Simulation summary

ordered Zn0.5Cd0.5Se (space group P3m1, No. 156) (under biaxial strain of +2.4% in the (0001) plane) was studied in PBE, where its out-of-plane strain normal to (0001) equals -1.604 %.
HgZn2SeTe2 (space group P3m1, No. 156) (under biaxial strain of -2.4% in the (0001) plane) was studied in PBEsol, where its out-of-plane strain normal to (0001) equals 1.782 %.
Within PBEsol, Li2TaNbO6 (space group R-3, No. 148) (under biaxial strain of +1% in the (0001) plane) is found to have an out-of-plane strain normal to (0001) of -0.722 %.
CrTiNbN3 (space group P3m1, No. 156) (under biaxial strain of -1% in the (0001) plane) was studied in PBE, where its out-of-plane strain normal to (0001) equals 0.927 %.
Within PBEsol, 1T-PdTe2 (under biaxial strain of +3.6% in the (0001) plane) is found to have an out-of-plane strain normal to (0001) of -4.298 %.
Y2Sc3N5 (space group R-3m, No. 166) (under biaxial strain of -4.5% in the (0001) plane) was studied in PBE, where its out-of-plane strain normal to (0001) equals 2.077 %.
PdNi (space group R-3m) (+1% biaxial strain in the (0001) plane) was studied in PBEsol, where its out-of-plane strain normal to (0001) equals -0.732 %.
MoSeTe (space group P-6m2, No. 187) (under biaxial strain of -2% in the (0001) plane) was studied in rev-vdW-DF2, where its out-of-plane strain normal to (0001) equals 1.008 %.
W2MoS6 (space group P3m1, No. 156) (under biaxial strain of -1.5% in the (0001) plane) was studied in r2SCAN+D3(BJ), where its out-of-plane strain normal to (0001) equals 0.782 %.
Ta4WC5 (space group R-3m, No. 166) (under biaxial strain of +1.5% in the (0001) plane) was studied in PBE, where its out-of-plane strain normal to (0001) equals -1.189 %.
Within PBE+D3(BJ), HfSnS2Se2 (space group P3m1, No. 156) (under biaxial strain of -4.5% in the (0001) plane) is found to have an out-of-plane strain normal to (0001) of 2.157 %.
Within rev-vdW-DF2, WMoSe2Te2 (space group P3m1) (-1% biaxial strain in the (0001) plane) is found to have an out-of-plane strain normal to (0001) of 0.493 %.
InGaPSb (space group P3m1) (+1% biaxial strain in the (0001) plane) was studied in PBE, where its out-of-plane strain normal to (0001) equals -0.446 %.
Within r2SCAN, CsMnI3 (space group P63/mmc) (-2.4% biaxial strain in the (0001) plane) is found to have an out-of-plane strain normal to (0001) of 0.735 %.
PtCoOSe (space group R3m, No. 160) (under biaxial strain of +0.8% in the (0001) plane) was studied in PBEsol, where its out-of-plane strain normal to (0001) equals -0.423 %.
ZnAl2SnO6 (space group P-3m1, No. 164) (under biaxial strain of -1% in the (0001) plane) was studied in PBE+D3(BJ), where its out-of-plane strain normal to (0001) equals 1.558 %.
Within PBEsol, CdZnAsI (space group R3m, No. 160) (under biaxial strain of -3% in the (0001) plane) is found to have an out-of-plane strain normal to (0001) of 2.192 %.
Within r2SCAN, Sc2GaN3 (space group P-3m1) (+1.2% biaxial strain in the (0001) plane) is found to have an out-of-plane strain normal to (0001) of -0.518 %.
Within rVV10, TiPBr (space group P-6m2, No. 187) (under biaxial strain of +0.75% in the (0001) plane) is found to have an out-of-plane strain normal to (0001) of -0.353 %.
GaAlSb2 (space group R3m) (-1% biaxial strain in the (0001) plane) was studied in PBEsol, where its out-of-plane strain normal to (0001) equals 0.541 %.
Within PBE, quartz-type GeO2 (under biaxial strain of +2.4% in the (0001) plane) is found to have an out-of-plane strain normal to (0001) of -1.212 %.
Within PBEsol, AgCrS2 (space group R3m, No. 160) (under biaxial strain of -2% in the (0001) plane) is found to have an out-of-plane strain normal to (0001) of 1.619 %.
1T-TiSe2 (space group P-3m1, No. 164) (under biaxial strain of -1.6% in the (0001) plane) was studied in rev-vdW-DF2, where its out-of-plane strain normal to (0001) equals 1.125 %.
Within PBE, Ga3PAs2 (space group P3m1, No. 156) (under biaxial strain of +0.5% in the (0001) plane) is found to have an out-of-plane strain normal to (0001) of -0.204 %.
Within r2SCAN, Sr2HgB2O6 (space group R-3m) (-3% biaxial strain in the (0001) plane) is found to have an out-of-plane strain normal to (0001) of 2.724 %.
RuIrCo (space group P3m1, No. 156) (under biaxial strain of -2.25% in the (0001) plane) was studied in PBEsol, where its out-of-plane strain normal to (0001) equals 1.053 %.
ScIn2GaO6 (space group R3, No. 146) (under biaxial strain of +3% in the (0001) plane) was studied in PBE, where its out-of-plane strain normal to (0001) equals -2.545 %.
SnGe (space group R3m) (+1.6% biaxial strain in the (0001) plane) was studied in PBEsol, where its out-of-plane strain normal to (0001) equals -0.909 %.
Ti2SSe2Te (space group P3m1, No. 156) (under biaxial strain of +3% in the (0001) plane) was studied in rev-vdW-DF2, where its out-of-plane strain normal to (0001) equals -2.712 %.
Sn4Si4C5Ge3 (space group P3m1, No. 156) (under biaxial strain of +1.2% in the (0001) plane) was studied in rev-vdW-DF2, where its out-of-plane strain normal to (0001) equals -0.198 %.
Within PBEsol, TiSiC2 (space group P63mc, No. 186) (under biaxial strain of -2% in the (0001) plane) is found to have an out-of-plane strain normal to (0001) of 1.974 %.
Within PBE, TiWN (space group P31m) (+2.4% biaxial strain in the (0001) plane) is found to have an out-of-plane strain normal to (0001) of -1.815 %.